Calculated properties

* WMoN2 in P3m1, (11-20) surface, 4.3 Å film: DFT-PBE (remark: doubtful: it includes the strain energy of another functional's geometry) surface energy 1.37 J/m2
* (110)-oriented CsCl-type RbI surface in Pm-3m, cubic, 15.4 Å thick: DFT-PBEsol surface energy 0.14 J/m2